B3LYP-D4/C-PCM predicts that the fourth transition state in the aqueous cleavage of the Si-N bond of Si(NH2)2(OH)-N(SiH3)2 (a cluster model of silicon nitride) by acid hydrolysis with H3O⁺ (3 further explicit waters, etchant at 1 mol/L, associative path; at this point: 3 H transfers) has a Si(central)–N(leaving) bond length of 1.903 Å and an absolute value of the imaginary frequency of 480 cm-1.